Computed values

| Compound | Space group | Case | Functional | Remark | Result |
|---|---|---|---|---|---|
| rutile titanium dioxide | #136 | Fe incorporated on the Ti sublattice, total magnetization (μB): 5 for q = -1, 4 for q = -2 | r2SCAN | depends on the cell's size; from an extrapolated curve; such values missed their lab check | E_rel (q = -2, from the q = -1 geometry) 0.48 eV; Huang–Rhys factor in charge state -2, starting from the geometry of charge state -1 8.8 |
| monoclinic hafnia | - | Ba-F pair (Ba_Hf–F_O), at the O site with 3 Hf neighbors (average distance 2.08 Å), spin moment 0 μB in the +1 charge state and 1 μB in the 0 charge state | HSE06 | one charge is never the lowest (negative U); from an extrapolated curve; such values missed their lab check | E_rel (q = +1, from the q = 0 geometry) 2.50 eV; Huang–Rhys factor in charge state +1, starting from the geometry of charge state 0 53 |